{"formula": "diamond-cubic Ge", "sg": "Fd-3m", "case": "Ga on Ge's site next to S on Ge's site, net spin 0 μB at charge +1 and 1 μB at charge 0", "xc": "DD-r2SCAN", "remark": "depends on the cell's size", "configuration-coordinate difference ΔQ between the q = +1 and q = 0 equilibrium geometries [amu^½ Å]": 1.27, "ΔR_max between charge states +1 and 0 [Å]": 0.06}
{"formula": "gallium nitride (GaN)", "case": "Cd–Fe complex (Cd_Ga–Fe_Ga), charge -1, spin 5/2, about Cs symmetry, nucleus: Ga with 4 N at 1.94 to 1.95 Å, 3.17 Å from the atom with the most spin, mean of 2 alike, the higher in isotropic coupling's size of 2 such", "xc": "DD-PBE0 on HSE06 geometries", "⁶⁹Ga quadrupole coupling constant [MHz]": 1.35, "spin density integrated over the atom's Voronoi cell [electrons]": 0.009}
{"formula": "initially bare diamond(100), with symmetric dimers (2×1), after adsorbing 7.9 HCl per nm²", "case": "removal of one surface atom as CCl4(g), 1.01 nm² cell", "xc": "rev-vdW-DF2//r2SCAN+rVV10", "remark": "not checked against measurements; an upper bound; r2SCAN+rVV10's magnetism here may be an artefact", "energy of removal at the most favourable site found, using surface ligands where any are needed [eV]": 9.56}
{"formula": "cubic Al8SbAs7", "sg": "F-43m", "case": "Fe interstitial, chemically ordered alloy", "xc": "r2SCAN with HSE06 band edges", "remark": "a lower state may be missing; such peaks were too low in GaN", "vertical emission energy for radiative hole capture by the 0 state [eV]": 1.05}